Calculated properties

With r2SCAN, we obtain for NbVGa in Imma a DOS at E$_{F}$ of 0.63 per eV per atom.
With r2SCAN, we obtain for Co$_{2}$VSi in P4/mmm, #123 a DOS at E$_{F}$ of 0.45 per eV per atom.
Calculations on LaPtInGa$_{2}$ in P4/nmm, #129 with r2SCAN yield a DOS at E$_{F}$ of 0.38 per eV per atom.
Calculations on Fe$_{5}$Co$_{3}$ in Cmmm, #65 with r2SCAN yield a DOS at E$_{F}$ of 0.27 per eV per atom.
With r2SCAN, we obtain for Hf$_{2}$PdAl$_{2}$ in P4/mbm, #127 a DOS at E$_{F}$ of 0.35 per eV per atom.
Calculations on Ca$_{2}$MgPd$_{5}$Zn$_{2}$ in P4/mbm, #127 with r2SCAN yield a DOS at E$_{F}$ of 0.41 per eV per atom.
With r2SCAN, we obtain for Nb2WMo in F-43m a DOS at E$_{F}$ of 0.58 per eV per atom.
Calculations on CaCu$_{3}$MnRu$_{3}$O$_{12}$ in R$\bar{3}$, #148 with r2SCAN+U yield a DOS at E$_{F}$ of 0.33 per eV per atom.
With r2SCAN+rVV10, we obtain for Sb$_{3}$TeS$_{6}$ in P2$_{1}$/m, #11 a DOS at E$_{F}$ of 0.045 per eV per atom.
With r2SCAN, we obtain for MnPd$_{4}$Au in C2/m, #12 a DOS at E$_{F}$ of 0.43 per eV per atom.
With r2SCAN, we obtain for La$_{6}$RhAu$_{3}$ in P2$_{1}$/c, #14 a DOS at E$_{F}$ of 0.96 per eV per atom.
With r2SCAN, we obtain for La$_{2}$Cu$_{5}$Ga in Cmcm, #63 a DOS at E$_{F}$ of 0.67 per eV per atom.
Calculations on Sn$_{3}$TeSe$_{8}$ in R$\bar{3}$m, #166 with r2SCAN+rVV10 yield a DOS at E$_{F}$ of 0.048 per eV per atom.
Calculations on MnCuAu2 in I4/mmm with r2SCAN yield a DOS at E$_{F}$ of 0.31 per eV per atom.
With r2SCAN, we obtain for D019 yttrium trialuminide in P6$_{3}$/mmc, #194 a DOS at E$_{F}$ of 0.34 per eV per atom.
With r2SCAN+rVV10, we obtain for K$_{2}$ScPaTe$_{4}$ in P2/m, #10 a DOS at E$_{F}$ of 0.32 per eV per atom.